ScCrO₄ [I4₁/amd, #141]; r2SCAN+U; largest atomic magnetic moment 0.81 μ_B; μ0M 0.17 T; energy by which FM order is favored over the best competing order 6 meV per magnetic atom